Calculations on a (001)-oriented surface of clinopyroxene MgGeO$_{3}$ (C2/c) (7.6 Å film) with DFT-PBEsol yield a mean distance to the nearest neighbour of 1.788 Å, a distance between the film's outermost nuclei of 6.406 Å and a shortest distance between two atoms of 1.683 Å.
With DFT (r2SCAN), we obtain for a (11$\bar{2}$0)-oriented surface of Cd$_{2}$HgS$_{2}$Te (P3m1) (6.4 Å film) a mean distance to the nearest neighbour of 2.558 Å, a distance between the film's outermost nuclei of 5.204 Å and a shortest distance between two atoms of 2.478 Å.
With r2SCAN+D3(BJ), we obtain for a 2D sheet of ordered MoS$_{1.5}$Te$_{0.5}$ (Cm) (2 layers) a mean distance to the nearest neighbour of 2.450 Å, a height between the outermost atoms of 10.06 Å and a mean spacing of the layers of 6.578 Å.
Calculations on a (11$\bar{2}$0)-oriented surface of Be$_{3}$CdS$_{2}$Te$_{2}$ (R3m) (9.8 Å film) with DFT-PBE yield a mean distance to the nearest neighbour of 2.249 Å, a distance between the film's outermost nuclei of 8.616 Å and a shortest distance between two atoms of 2.020 Å.